Simulation summary

r2SCAN with independent particles and HSE06's gap, where absorption reaches 1 per μm gives silver tungsten oxide (#1) (gap: HSE06, wavelength: 589, thickness: 500) (remark: 0.70 eV above the gap) a photon energy at which absorption reaches 1 per μm of 3.71 eV.
an independent-particle absorption spectrum (r2SCAN+rVV10, shifted to HSE06's gap) gives NbCsSe2S (#36) a photon energy at which absorption reaches 1 per μm of 1.33 eV, an electronic permittivity by independent particles of 8.17, a spread of the onset of absorption between polarisations of 0.40 eV and a calculated height of the onset of absorption above the band gap of 0.64 eV.
r2SCAN+rVV10 with independent particles and HSE06's gap, where absorption reaches 1 per μm gives HgNa2O2 (#139) (remark: by direct transitions alone, 0.84 eV above the indirect gap) a photon energy at which absorption reaches 1 per μm of 3.74 eV.
r2SCAN with independent particles and HSE06's gap, where absorption reaches 1 per μm predicts that ReSr2LiO6 (#148) has a photon energy at which absorption reaches 1 per μm of 3.65 eV.